Simulation summary

Calculations on the prismatic stacking fault on (11-20) in GaAs [P63mc] (with a shift of 1/2[1-101], repeated every 30 Å) with TASK on r2SCAN geometries (remark: not checked against measurements) yield a theoretical energy gap E_g of the pristine crystal (no fault) of 1.675 eV.